First-principles data

| crystal | space group | system | method | remark | result |
|---|---|---|---|---|---|
| MnFe3Al4 | P4/mmm | - | PBEsol+DMFT | - | largest lasting moment of a d shell in the paramagnet 2.441 μB; largest instantaneous moment of a d shell 2.865 μB |
| ordered Pb3SnTe1.5S0.5Se2 | Cm | - | DFT-PBEsol | - | formation energy -0.44 eV/atom |
| RuNiAl2 | P4/mmm | - | DFT (r2SCAN) | - | lattice constant a 4.075 Å; lattice constant c 3.009 Å; density 7.101 g/cm³; mean distance to the nearest neighbour 2.533 Å; mean distance from Ni to its 8 nearest neighbours 2.533 Å |
| Mg6Pd2Cu | P-3m1 | (11-20) facet, d_slab = 4.6 Å | DFT (r2SCAN) | - | density of states within about 0.2 eV of the Fermi level 0.505 states/eV per atom |
| Ag5Cu2 | I4/mmm | Mg_Ag center (site 3 of 3), on 1 of 25 sublattice sites | optPBE-vdW | doubtful: it includes the strain energy of another functional's geometry | substitution energy -0.66 eV |
| InB4PSb4 | I-4 | neutral Sb_i center, 30-atom cell, μ_i = μ_i(pure element) | hybrid DFT (HSE06) | doubtful: it includes the strain energy of another functional's geometry | formation energy 5.27 eV |
| ScNiSn | - | (100) slab, approx. thickness 10 Å, Ge instead of the outermost Sn | BEEF-vdW | - | density of states within about 0.2 eV of the Fermi level 0.607 states/eV per atom |
| NbFeCo4 | F-43m | neutral Fe_Nb center, simulation box of 24 atoms | DFT-PBEsol | - | density of states within about 0.4 eV of the Fermi level 1.271 states/eV per atom; spin polarisation near the Fermi level -51.63 %; net spin moment of the cell 32.42 μB; largest spin moment on one atom 2.807 μB |
| CoCr2Se4 | C2/m | (110) facet, d_slab = 6.8 Å | DFT-PBEsol | doubtful | density of states within about 0.2 eV of the Fermi level 0.653 states/eV per atom; spin polarisation near the Fermi level 49.18 %; largest spin moment on one atom 2.636 μB |
| Ruddlesden-Popper Sr2TiO4 | I4/mmm | Mn substituting for Ti, 1 in 5 | DFT (r2SCAN) | doubtful: differences from other cells or methods may come from unequal k-meshes, smearings or other settings | largest spin moment on one atom 2.588 μB |
| Y3PtIn5 | P-62m | - | r²SCAN+SOC | doubtful: it includes the strain energy of another functional's geometry | formation energy -0.80 eV/atom |
| CoTa2Se6 | C2/m | - | MGGAC | - | density of states within about 0.4 eV of the Fermi level 0.377 states/eV per atom |
| TaWS3Se | Cm | 2D sheet, 2-layer slab | HSE06+D3(BJ) | doubtful | work function 6.08 eV |
| LaRu2GeSi | I4mm | (100) facet, d_slab = 8.5 Å | HSE12 | - | work function 4.12 eV |
| YMn8Fe4 | I4/mmm | - | DFT (r2SCAN) | - | density of states within about 0.4 eV of the Fermi level 0.961 states/eV per atom; spin polarisation near the Fermi level -45.86 %; largest spin moment on one atom 3.756 μB |
| Ruddlesden–Popper Sr3Ti2O7 | I4/mmm | Ag_Ti center, on 1 of 8 sublattice sites | r²SCAN+D3(BJ) | doubtful: it includes the strain energy of another functional's geometry | substitution energy 11.69 eV |